DFT results

* hydroxylated (0001) surface of hexagonal La2O3 with 10.0 OH groups per nm², surface O atom (bonded to 2 La, and to Ta of the adsorbate; 0.1 Å below the adsorbate-free surface's top heavy atom) beside the adsorbed product of the step O-H* + Ta(NtBu)(NEt2)3 → O-Ta(NtBu)(NEt2)2* + HNEt2, surface coverage 0.83 nm⁻²: r²SCAN ΔSCF on r²SCAN+rVV10 geometries (remark: its lab check passed, but had no case like this; one of several forms of this termination; the surface is metastable, as it has a lower form; the substrate's O line converged slowly; the product may have lower forms) initial-state part of the O 1s shift (relative to the substrate's own line) 0.52 eV